First-principles data

- LuBiO4 (C2/c): HSE06 Bi–neighbour distance averaged over the 6 closest atoms 2.149 Å
- BiSb5As3Se3 (Cm): PBEsol Bi–neighbour distance averaged over the 6 closest atoms 2.973 Å, Sb–neighbour distance averaged over the 6 closest atoms 2.924 Å
- AgBi2PO6 (P2/m): HSE06 Bi–neighbour distance averaged over the 6 closest atoms 2.346 Å, P–neighbour distance averaged over the 6 closest atoms 2.266 Å
- BiSbSe3 (P2/m): r2SCAN+D3(BJ) Bi–neighbour distance averaged over the 6 closest atoms 2.949 Å, Sb–neighbour distance averaged over the 6 closest atoms 2.903 Å
- Bi3SbTe6 (Cm): r2SCAN+D3(BJ) Bi–neighbour distance averaged over the 6 closest atoms 3.157 Å, Sb–neighbour distance averaged over the 6 closest atoms 3.112 Å
- Sc4PAsBi2 (P2/m): r2SCAN Bi–neighbour distance averaged over the 6 closest atoms 2.984 Å